{"formula": "trigonal Pt3TiTe8", "sg": "No. 164", "case": "neutral Ti-on-Pt antisite (site 1 of 2), relative to the pure elements, supercell of 36 atoms", "xc": "MACE-MPA-0 (machine-learned potential)", "remark": "doubtful: it includes the strain energy of another functional's geometry", "ΔE_f [eV]": 0.1}
{"formula": "monoclinic Sn2GeTe4", "sg": "No. 12", "xc": "r2SCAN", "Debye temperature (elastic) [K]": 171.7}
{"formula": "tetragonal Al4Au3PdY2", "sg": "No. 115", "case": "Pt on the Pd site, 1 of 4 replaced", "xc": "r2SCAN+rVV10", "remark": "doubtful: it includes the strain energy of another functional's geometry", "substitution energy [eV]": -0.5}
{"formula": "antiperovskite InCo3N", "xc": "r2SCAN", "electronic density of states near the Fermi level (within about 0.4 eV) [states/eV per atom]": 0.413, "spin polarisation near the Fermi level [%]": -53.34, "highest spin magnetic moment among all atomic sites [μB]": 1.125}
{"formula": "tetragonal ZnPt3Ca2Si4", "sg": "No. 115", "xc": "HSEsol", "electronic density of states near the Fermi level (within about 0.4 eV) [states/eV per atom]": 0.311}
{"formula": "rhombohedral Zr2Hf3C4N", "sg": "No. 166", "case": "O on the N site, 1 of 4 replaced", "xc": "r2SCAN+rVV10", "electronic density of states near the Fermi level (within about 0.4 eV) [states/eV per atom]": 0.185}
{"formula": "monoclinic IrPTe", "sg": "No. 14", "case": "(0 0 1) facet, 6.0 Å thick film", "xc": "vdW-DF-C09", "work function Φ [eV]": 4.7}
{"formula": "InCr3VTe8", "sg": "R3m", "case": "neutral Te vacancy (next to 3 Cr), 26-atom cell", "xc": "vdW-DF2", "electronic density of states near the Fermi level (within about 0.4 eV) [states/eV per atom]": 0.395, "spin polarisation near the Fermi level [%]": 82.38, "total spin moment per cell [μB]": 21.9, "highest spin magnetic moment among all atomic sites [μB]": 3.240}
{"formula": "tetragonal Ga3Fe", "sg": "No. 136", "case": "Nb on the Fe site, 1 of 8 replaced", "xc": "BEEF-vdW", "remark": "doubtful: the moment doesn't fit the electron count, so bands are partly filled on this k-mesh", "total spin moment per cell [μB]": 0.799, "highest spin magnetic moment among all atomic sites [μB]": 0.519}
{"formula": "rhombohedral Cu2TeBr6", "sg": "No. 148", "case": "neutral Cu monovacancy, 36-atom host supercell", "xc": "HSE06+D3(BJ)", "computed max. energy gap near E_F [eV]": 2.022, "computed ε(lowest unoccupied) − ε(highest occupied) [eV]": 0.150, "total spin moment per cell [μB]": 1, "highest spin magnetic moment among all atomic sites [μB]": 0.456}
{"formula": "tetragonal Al2Zn2Ce", "sg": "No. 139", "case": "Ag on the Zn site, 1 of 10 replaced", "xc": "PBEsol", "lattice parameter along the a axis [Å]": 4.167, "cell parameter along the c axis [Å]": 10.75, "doped-site bond distance d_avg, averaged over the 5 nearest neighbours [Å]": 2.548, "relative change in volume per atom [%]": 0.997}
{"formula": "tetragonal MnK2Cl4Br2", "sg": "No. 139", "case": "(1 0 1) facet, 5.7 Å thick film", "xc": "vdW-DF-C09", "highest spin magnetic moment among all atomic sites [μB]": 2.954}
{"formula": "triclinic ScBi2YO6", "sg": "No. 1", "xc": "r2SCAN", "remark": "doubtful", "reciprocal of the direction-averaged inverse hole effective mass [m_e]": 2.693}
{"formula": "monoclinic VNbB2", "sg": "No. 6", "xc": "PET-MAD-S 1.6 (machine-learned potential)", "V/N [Å³/atom]": 10}
{"formula": "tetragonal Pt2Co", "sg": "No. 139", "xc": "r2SCAN", "magnetic moment per atom [μB/atom]": 0.9}
{"formula": "tetragonal ZnMg5O6", "sg": "No. 115", "case": "(1 1 0) facet, 11.9 Å thick film", "xc": "HSE06", "ionization potential [eV]": 6.0}
{"formula": "rhombohedral CeNaSe2", "sg": "No. 166", "xc": "PBEsol", "computed energy band gap [eV]": 0.0}
{"formula": "orthorhombic Sn4Cu3AgCa2", "sg": "No. 21", "case": "Y on the Ca site, 1 of 6 replaced", "xc": "v2-sregTM", "remark": "doubtful", "electronic density of states near the Fermi level (within about 0.4 eV) [states/eV per atom]": 0.376}
{"formula": "tetragonal BaLi2SiTe4", "sg": "No. 121", "case": "(1 0 0) facet, 11.2 Å thick film", "xc": "HSE06", "computed energy band gap [eV]": 2.0}
{"formula": "tetragonal CuMgP", "sg": "No. 129", "case": "(0 0 1) facet, 6.1 Å thick film", "xc": "HSE06", "computed energy band gap [eV]": 0.8}
{"formula": "trigonal IrNaRb2Br6", "sg": "No. 164", "case": "(10-10) facet, 12.7 Å thick film", "xc": "vdW-DF", "ionization potential [eV]": 4.7}
{"formula": "rhombohedral Ag6SrF8", "sg": "No. 148", "xc": "HSE06", "computed max. energy gap near E_F [eV]": 2.462, "computed ε(lowest unoccupied) − ε(highest occupied) [eV]": 2.462}
{"formula": "tetragonal Zn3Ir4Si", "sg": "No. 139", "case": "In on the Zn site (14-fold site), 1 of 12 replaced", "xc": "r2SCAN", "lattice parameter along the a axis [Å]": 4.222, "cell parameter along the c axis [Å]": 12.11, "doped-site bond distance d_avg, averaged over the 14 nearest neighbours [Å]": 2.832, "relative change in volume per atom [%]": 1.640}
{"formula": "trigonal HfNbCSn", "sg": "No. 164", "case": "(11-20) facet, 6.5 Å thick film", "xc": "PBEsol", "work function Φ [eV]": 3.8}